Computed values

[DFT (r2SCAN)] Cs8AlO4 (space group No. 72), (110) facet: WF = 1.96 eV
[DFT (LDA)] Mo3C2 (space group C2/m): ΔHf = -0.12 eV/atom; vs measured: Mo3C2 (phase not stated): formation enthalpy = -64 kJ/mol
[DFT (r2SCAN)] rock-salt MgO, temperature: 300: lattice thermal conductivity along the c axis at 300 K (BTE, r2SCAN) = 58.16 W/m·K; vs measured: thermal conductivity = 37.7 W/(m K) (298 K)
[phonons alone in r²SCAN, at 300 K] Sc6ZrN7 (space group No. 12): electron mean free path λ at 300 K (r2SCAN) = 19.4 nm
[r²SCAN+U] CuBeO2 (space group No. 131): ΔHf = -1.90 eV/atom
[DFT (r2SCAN)] Li2Cu3Al (space group No. 194): mass density = 4.61 g/cm3, E_hull (compound itself excluded from the hull) = 32 meV atom⁻¹, E_coh = 3.19 eV/atom, N(EF) = 0.33 per eV per atom
[DFT (r2SCAN)] K2PbUO6 (space group Fm-3m), (110) surface: γ_surf = 0.93 J/m^2
[r²SCAN+rVV10] LiGa3As2Se2 (space group P-4m2), temperature: 300: phonon thermal conductivity κph in the direction where it is highest, from the Boltzmann equation with r2SCAN at 300 K = 23.40 W/m·K, isotopically pure average lattice thermal conductivity at 300 K (r2SCAN, BTE) = 19.04 W/m·K, r2SCAN BTE 4ph share of heat-carrying phonon scattering at T = 300 K = 11.6 %, phonon mean free path at 50% cumulative lattice thermal conductivity at 300 K (BTE, r2SCAN) = 151.0 nm, r2SCAN phonon thermal conductivity in the a direction at 300 K from Boltzmann transport theory = 23.40 W/m·K, lattice contribution to the thermal conductivity along b at 300 K (Boltzmann transport, r2SCAN meta-GGA) = 23.40 W/m·K